Calculated properties

## Ru(0001) (clean), band of the C-H stretch of CH3 bonded to N (the 3rd highest in wavenumber of 5 such; one mode per cell) at the reacting site after the step Hf(NMe2)4 → Hf(NMe2)3* + NMe2*, cell area 1.0 nm²
DFT (PBEsol) results
remark: not checked against measurements; the product may have lower forms
I_IR per cell (E ⊥ surface): 0.0 km/mol

## Si(110) slab with H atoms on the remaining surface sites, band of the symmetric Si-H stretch of SiH3 bonded to Si (one mode per cell) at the reacting site before the step SiH3* → SiH* + H2(g) (at two bonded surface atoms (Si-SiH3 and Si-H)), cell area 1.3 nm²
r²SCAN+rVV10 results
remark: not checked against measurements; this method's intensities are noisy on Si and Ge, and weak ones by twofold or more
I_IR per cell (E ⊥ surface): 25 km/mol

## CuAl₂ (I4/mcm, no. 140), vacancy-assisted sodium migration, substituting for Al, as a complex with a vacant Al site
optB86b-vdW on r²SCAN geometries results
remark: not checked against measurements
solute–vacancy binding energy (positive = attractive): 0.97 eV

## amorphous phase of InGaZnO₄ (3 K/ps quench), nearest metal to an H on metal at interstitial H (charge -1)
r2SCAN meta-GGA results
remark: such values missed their lab check; a learned potential made the glass; most sites include a lasting rearrangement of the glass; most sites probably have a lower form
mean abs(C_Q) of ⁶⁷Zn for 15 sites with Zn as that atom: 19.2 MHz
minimum absolute nuclear quadrupole coupling constant C_Q of zinc-67 among 15 sites where that atom is zinc: 5.9 MHz
unsigned ⁶⁷Zn QCC (C_Q), max. over 15 Zn sites: 36.1 MHz
1σ width of the distribution of zinc-67 quadrupolar coupling (C_Q) magnitudes over 15 Zn sites: 9.8 MHz
size of the quadrupole coupling C_Q of ⁶⁷Zn (mean over the 10 sites where it's bonded to 3 O and 1 H): 19.8 MHz
size of the quadrupole coupling C_Q of ⁶⁷Zn (mean over the 5 sites where it's bonded to 4 O and 1 H): 18.0 MHz

## H₂S adsorbate on the clean (111) surface of silver, molecularly adsorbed at 0.87 per nm²
r²SCAN+rVV10 results
shortest S-Ag bond length between adsorbate and surface: 2.75 angstrom
largest S-H bond length change, adsorbed minus free molecule: 0.005 angstrom

## gas-phase dissociative electron attachment e⁻ + InMe2(OAc) → InMe2⁻ + OAc
r²SCAN-D4//ωB97X-D3(BJ) results
remark: not checked against measurements
thermochemical onset at 0 K: 3.06 eV

## polar orthorhombic (Pca21) HfO2 with Ca on 6.25% of the cation sites and Mo on 6.25% of the cation sites, stress-free, one quasi-random Hf28Ca2Mo2O64 cell, single domain, axis 1 the long one and 3 along the polarization as counted from fluorite
r2SCAN meta-GGA results
remark: not checked against measurements
piezoelectric constant e33: -1.56 C m⁻²
piezoelectric constant e31: -2.71 C m⁻²
piezoelectric constant e32: -1.81 C m⁻²
piezoelectric constant e15: -0.38 C m⁻²
piezoelectric constant e24: 0.69 C m⁻²

## amorphous mixed oxide of indium, gallium and zinc in the atomic proportions 2:3:1, In atom (with a share of the trapped electrons; neighbours O at 2.15, 2.17, 2.18, 2.22 and 2.31 Å; nearest metal Ga at 2.84 Å; 2.53 Å from the defect) at an O vacancy holding one H (charge -1; as H on metal; the missing O was bonded to 1 In and 2 Ga; nearest metals Ga at 1.6 Å, Ga at 2.2 Å, In at 2.5 Å, Ga at 2.7 Å and Ga at 3.5 Å)
LAK on r²SCAN geometries results
remark: such values missed their lab check, which had only other elements; a learned potential made the glass; it may ionize in a larger cell; metals trap two of the electrons, and in HSE06 such forms are almost never as stable as charge +1
¹¹⁵In NMR quadrupolar coupling parameter C_Q: 174 MHz
η_Q: 0.77

## addition MoOF₄(g) + SiH₄(g) → MoH(SiH₃O)F₄(g)
ωB97X-D3(BJ) results
entropy of reaction at 298 K and 1 bar: -134.0 J/(mol K)
ZPE contribution to the enthalpy of reaction: 11.3 kJ/mol

## the reaction BH2OCH(CH2N(CH3)2)(CH3)* → dmap* + BH2* on Cu(111), dmap: 1-dimethylamino-2-propoxide
harmonic transition-state theory on RPBE//rev-vdW-DF2 results
remark: the reactant is unbound in this method, so this means little
base-10 logarithm of the forward reaction rate constant in s⁻¹ at 200 °C: -1.2
base-10 logarithm of the forward reaction rate constant in s⁻¹ at 300 °C: 1.3
base-10 logarithm of the forward reaction rate constant in s⁻¹ at 400 °C: 3.0

## polar Pca2₁ HfO₂ containing Y on 12.5% of cation sites together with compensating O-site vacancies on 3.12% of O sites, at zero stress, single quasirandom Hf₂₈Y₄O₆₂ supercell without domain walls, tensor axes: 1 long axis, 3 along P (P = 0 in fluorite)
r2SCAN meta-GGA results
remark: not checked against measurements
elastic stiffness C11: 338 GPa
elastic stiffness C22: 383 GPa
elastic stiffness C33: 389 GPa
elastic stiffness C23: 131 GPa
elastic stiffness C13: 109 GPa
elastic stiffness C12: 141 GPa

## silanol-terminated SiO₂ (α-cristobalite, (101) face) with 4.9 single ≡Si–OH sites per nm², C atom (in a molecule with no bond to the surface; bonded to 2 C; one of 2 alike) of intact adsorbed 3-hexyne, surface coverage 0.61 nm⁻²
r²SCAN ΔSCF on r²SCAN+rVV10 geometries results
remark: its lab check passed, but had no case like this
C 1s XPS binding energy referred to the vacuum level of the surface before adsorption and calibrated to a single measured peak: 289.93 eV

## gas-phase dissociative electron attachment e⁻ + BBr3(OMe2) → BBr3⁻ + Me2O
B2GP-PLYP-D3(BJ)//ωB97X-D3(BJ) results
remark: not checked against measurements
thermochemical onset at 0 K: -0.28 eV

## amorphous WO3 with 4.1 OH per nm² (a model of tungsten's native oxide), reaction O-H* + MoCl5 → O-MoCl4* + HCl at a full inhibitor layer of butylphosphonic acid (bound by BuPO3H2 + OH* → PC4H10O3* + H2O; 1.4 per nm²), 1.46 nm² cell, gas at 10 Pa
transition-state theory on HSE06-D3(BJ)//r²SCAN+rVV10 results
remark: not checked against measurements; from a constrained structure, not a true saddle; one patch of a glass that a learned potential made; the products lie above the transition state; with estimated vibrations
log10 of the forward rate constant from the adsorbed state (s⁻¹) at 400 °C: 2.9

## gas-phase dissociation SiH2(OMe)2⁺ → SiH(OMe)2⁺ + H
ωB97M-V//ωB97X-D3(BJ) results
remark: not checked against measurements
energy of dissociation at 0 K: 0.39 eV

## HfI₄ adsorbate on the clean (0001) surface of cobalt, molecularly adsorbed at 1.19 per nm²
rev-vdW-DF2 results
remark: the same calculation in r2SCAN+rVV10 missed its lab check
adsorption energy E_ads (negative = exothermic): -4.06 eV

## amorphous carbon-doped silicon oxide (SiCOH) with a methyl/Si molar ratio of unity (represented by Si₂₂C₂₂O₃₃H₆₆), reaction Si-O + HBr → Si-Br + H-O of one molecule with one Si-O bond, attack on Si bonded to 3 O and 1 C, cleaving one typical 1.63 Å bond to O that bridges 2 Si at 148°
transition-state theory on r²SCAN+rVV10 results
remark: not checked against measurements; the glass is a bond-switching model; rough, as the saddle's unstable mode wasn't resolved; no tunnelling or back reaction
lg A at 25 °C (prefactor A in s⁻¹, incl. ZPVE contribution): 10.8
log10 of the rate constant in s⁻¹ from the pre-reaction complex at 400 °C: 0.7
log10 of the number of reactions per bond per second at 400 °C when equilibrated with the gas at 1 bar: -5.0
lg A at 400 °C (prefactor A in s⁻¹, incl. ZPVE contribution): 11.6
log10 of the rate constant in s⁻¹ from the pre-reaction complex at 900 °C: 5.5
log10 of the number of reactions per bond per second at 900 °C when equilibrated with the gas at 1 bar: -0.6

## clean α-Al₂O₃(0001) surface, surface O atom (bonded to 5 Al; 2.2 Å below the adsorbate-free surface's top heavy atom; one of 3 alike) beside the adsorbed product of the step SiMe3(NMe2) → SiMe3* + NMe2*, surface coverage 0.73 nm⁻²
r²SCAN ΔSCF on r²SCAN+rVV10 geometries results
remark: its lab check passed, but had no case like this; the product may have lower forms
O 1s XPS binding energy referred to the vacuum level of the surface before adsorption and calibrated to a single measured peak: 535.79 eV
ΔE_B(O 1s) relative to the substrate line: 0.45 eV
O 1s initial-state shift vs. the substrate line: 0.54 eV
final-state contribution to the O 1s core-level shift relative to the substrate peak: -0.09 eV

## gas-phase decomposition of the CuCl(PF₃)⁻ anion to PF₃⁻ and neutral CuCl
ωB97M-V//ωB97X-D3(BJ) results
remark: not checked against measurements
energy of dissociation at 0 K: 2.77 eV

## CHNH₂* fragmentation step giving NH₂* + CH* on an IrAl(110) slab with an Al/Ir mixed termination
harmonic transition-state theory on r²SCAN+rVV10//rev-vdW-DF2 results
remark: the same calculation in rev-vdW-DF2 missed its lab check on barriers
base-10 logarithm of the forward reaction rate constant in s⁻¹ at 200 °C: 0.9
base-10 logarithm of the forward reaction rate constant in s⁻¹ at 300 °C: 3.1
base-10 logarithm of the forward reaction rate constant in s⁻¹ at 400 °C: 4.6
log10 of the reverse rate coefficient in s⁻¹ per surface site at 300 °C, for unit coverages of the reacting species: 4.3

## Sc(MeCp)2 adsorbed on Al/Sc-terminated Al3Sc(111)
rev-vdW-DF2 results
minimum adsorbate–surface Sc–Al distance: 2.85 angstrom
shortest scandium-scandium bond from adsorbate to surface: 3.65 angstrom
minimum adsorbate–surface C–Sc distance: 2.51 angstrom
maximum C–C bond distance in the adsorbate: 1.50 angstrom
longest Sc-C bond length in the adsorbate: 2.70 angstrom

## pristine (100) surface of TiN, tricarbonyl(trimethylenemethane)ruthenium adsorbed on a full inhibitor layer of 1-hexyne (bound by BuCCH → C6H9* + ½ H2; 5.6 per nm²), 1.78 nm² supercell
optB88-vdW//r²SCAN+rVV10 results
remark: not checked against measurements; its electronic state is in doubt
adsorption energy for molecular (undissociated) adsorption, negative if favourable: -0.52 eV

## the aqueous oxidation of the Ge-Ge bond of GeH(SiH3)2-GeH3 (a cluster model of SiGe) by HO2⁻, 3 further explicit waters, etchant at 1 mol/L, multistep oxidation
ωB97M-V/SMD//B3LYP-D4 results
remark: this method missed its lab check
ΔG(separated reactants → reactant complex) at 25 °C: 20.9 kJ/mol
G_rel of the first TS (Ge-O forming, Ge-Ge breaking) at 25 °C, referenced to the free reactants: 81.3 kJ/mol
G(intermediate) − G(separated reactants) at 25 °C (bond cleaved, no new bond in its place): 67.4 kJ/mol
Gibbs energy of the second transition state relative to the separated reactants (Ge-O forms and O-O breaks, 25 °C): 115.7 kJ/mol
relative Gibbs energy of the post-reaction complex (25 °C, separated reactants as zero): -308.2 kJ/mol

## gaseous GaMe2(OCH2CF3), name: dimethyl(2,2,2-trifluoroethoxo)gallium
r²SCAN-D4//ωB97X-D3(BJ) results
remark: not checked against measurements
vertical ionization potential: 9.52 eV
adiabatic ionization energy (AIE): 8.76 eV
electron affinity (adiabatic): 0.45 eV
vertical detachment energy of the anion: 1.48 eV

## wurtzite AlN co-doped with Mg (16.7% of cation sites) and Ta (8.33% of cation sites), (0001)-oriented film at +2% biaxial strain, single Al₃₆Mg₈Ta₄N₄₈ special quasirandom structure, lowest unconstrained polarization-switching path found for 48 formula units
DFT-LDA results
remark: not checked against measurements
ΔE_sw (switching barrier): 71.3 meV per formula unit

## GaN:Sc (layered hexagonal, planarity enforced, 16.7% of all cation sites, alternate (0001) planes doped), relaxed lattice, Ga₄₀Sc₈N₄₈ simulation cell
r2SCAN meta-GGA results
unit-cell dimension a: 3.386 angstrom
cell length c: 4.613 angstrom

## CoCl₂(TMEDA)/SiH₃Cl thermal ALD process for CoSi on CoSi(100) with mixed Co/Si termination, doses: 10 Pa for 2 s then 100 Pa for 10 s, with 5 s purges, tmeda: tetramethylethylenediamine
a mean-field microkinetic model on RPBE//rev-vdW-DF2 (worse than guessing on published processes) results
remark: this model missed its lab check; growth from the precursor alone may be false; the precursor already loosens a ligand as it lands; the model has no sink for the precursor's carbon, so any that stays limits growth; some by-products' volatility is assumed; self-limited growth, off the film's composition; the amount may depend on the film's assumed reach
net Co growth per cycle at 200 °C: 14 atoms/nm²
net Si growth per cycle at 200 °C: 27 atoms/nm²
net Co growth per cycle at 300 °C: 13 atoms/nm²
net Si growth per cycle at 300 °C: 25 atoms/nm²
net Co growth per cycle at 400 °C: 17 atoms/nm²
net Si growth per cycle at 400 °C: 34 atoms/nm²

## amorphous GaZnO_x (Ga/Zn = 1/1), O atom (neighbours Ga at 1.80 Å (which has 4 O), Ga at 1.81 Å (3 O); 3.43 Å from the defect) at an O vacancy holding one H (charge 0; as H on metal; the missing O was bonded to 1 Ga and 3 Zn; nearest metals Zn at 1.7 Å, Zn at 2.0 Å, Ga at 2.2 Å, Zn at 2.7 Å and Ga at 3.3 Å)
r2SCAN meta-GGA results
remark: not checked against measurements; a learned potential made the glass; this form is never the stable one in HSE06
isotropic ¹⁷O hyperfine constant a_iso: -35.4 MHz
smallest-magnitude principal component of the oxygen-17 hyperfine interaction: -15.5 MHz
principal ¹⁷O HFCC (middle in magnitude): -16.2 MHz
¹⁷O hyperfine principal value (largest in magnitude): -74.7 MHz

## amorphous HfSiO4, one Ar atom, at one cell's bottleneck, in a ring of 3 Hf, 4 Si and 7 O atoms, centred 1.53 Å from the nearest atom of the undisturbed glass, closest contact Ar to O 2.58 Å, at the transition state
r²SCAN+rVV10 results
remark: a learned potential made the glass
harmonic wavenumber ν̃ of the highest-frequency guest mode in a rigid glass matrix: 280 cm^-1
harmonic vibrational frequency of the guest's 2nd highest mode with the glass atoms frozen: 120 cm^-1

## sinoite (Si₂N₂O), complex formed by the hydrogen interstitial and the hydrogen interstitial, charge 0, atom: O with 2 Si at 1.62 Å, 2.3 Å from the defect
r2SCAN meta-GGA results
ground-state Bader charge of O: -1.64 e
Bader charge difference Δq of O (defective minus pristine crystal): 0.00 e

## NiAl (Pm3̄m, no. 221), step running parallel to [011] on Al-terminated (100) terraces, not reconstructed, height of one monolayer
RPBE on rescaled PBEsol geometries results
remark: the same calculation in r2SCAN+rVV10 missed its lab check
step formation energy β per unit length extrapolated to infinite terrace width from 4.0–12.1 Å wide terraces: 28.8 meV/Å

## the aqueous cleavage of the Ge-Ge bond of GeH2(GeH3)-GeH3 (a cluster model of germanium) by water (helped by H3PO4), 3 further explicit waters, etchant at 1 mol/L, direct path with no adduct
r²SCAN-D4/SMD//B3LYP-D4 results
remark: this method missed its lab check; in ωB97M-V/SMD it lies below a neighboring minimum, so is no barrier from that side
relative Gibbs energy of TS2 (hydrogen transfer, 25 °C, separated reactants as zero): 148.1 kJ/mol